PBEsol+SOC run on MnVSe4 in P2/m finished: density of states within about 0.4 eV of the Fermi level = 0.569 states/eV per atom, largest spin moment on one atom = 3.046 μB, largest orbital moment on one atom, in size = 0.036 μB
DFT (r2SCAN) run on ordered ZrVSn0.5Ge0.5 in Imma finished: density of states within about 0.4 eV of the Fermi level = 0.505 states/eV per atom, shear modulus (Hill average) = 49.13 GPa, Young's modulus (Hill average) = 131.9 GPa, highest zone-centre vibration of the computed cell = 290.1 cm⁻¹, energy of mixing from ZrVSn and ZrVGe in the P4/nmm structure = 30.33 meV/atom, Poisson's ratio (Hill average) = 0.342
r2SCAN+rVV10 run on Mg2MnHf3Ir6 in Immm finished: density of states within about 0.4 eV of the Fermi level = 0.221 states/eV per atom, spin polarisation near the Fermi level = 27.95 %, largest spin moment on one atom = 4.169 μB
DFT (r2SCAN) run on TiPd3Si8 in Pm-3m finished: density of states within about 0.4 eV of the Fermi level = 0.340 states/eV per atom
AM05 run on hP12-WB2 finished: density of states within about 0.4 eV of the Fermi level = 0.272 states/eV per atom
DFT (r2SCAN) run on Cu10InSn in C2/m finished: density of states within about 0.4 eV of the Fermi level = 0.271 states/eV per atom
PBEsol+SOC run on PtRuNi2Si2 in P4mm finished: density of states within about 0.4 eV of the Fermi level = 0.739 states/eV per atom
DFT (r2SCAN) run on InGa4N4Sb in Cm finished: density of states within about 0.4 eV of the Fermi level = 0.108 states/eV per atom
DFT (r2SCAN) run on Sc3Hf2AlRh6 in Immm, -3.6% biaxial strain in the (010) plane, other dimensions held finished: density of states within about 0.4 eV of the Fermi level = 0.555 states/eV per atom, energy relative to the unstrained cell = 50.74 meV/atom, mean in-plane stress, positive in tension = -14.79 GPa
hybrid DFT (HSE06) run on Dy4Ni4BiSb3 in P-43m (remark: doubtful) finished: density of states within about 0.4 eV of the Fermi level = 0.976 states/eV per atom
r2SCAN+rVV10 run on V7Cr in P-4m2 finished: density of states within about 0.4 eV of the Fermi level = 1.170 states/eV per atom, energy of mixing from Cr and V in the Pm-3n structure = -0.494 meV/atom
DFT (r2SCAN) run on LaTaNbIr2 in F222 finished: density of states within about 0.4 eV of the Fermi level = 0.593 states/eV per atom, highest zone-centre vibration of the computed cell = 253.1 cm⁻¹, energy of mixing from LaTa2Ir2 and LaNb2Ir2 in the I4/mmm structure = 1.197 meV/atom
DFT (LDA) run on Hf3P4 in I-43d finished: density of states within about 0.4 eV of the Fermi level = 0.205 states/eV per atom
hybrid DFT (HSE06) run on ordered Rh2Al0.5Ga0.5Si2 in C2/m finished: density of states within about 0.4 eV of the Fermi level = 0.200 states/eV per atom, highest zone-centre vibration of the computed cell = 425.2 cm⁻¹, energy of mixing from Rh2AlSi2 and Rh2GaSi2 in the P-3m1 structure = 0.099 meV/atom
hybrid DFT (HSE06) run on La2PdSi3 in C2 finished: density of states within about 0.4 eV of the Fermi level = 0.344 states/eV per atom
SOGGA run on TiAgZnIn in Cmm2 finished: density of states within about 0.4 eV of the Fermi level = 0.578 states/eV per atom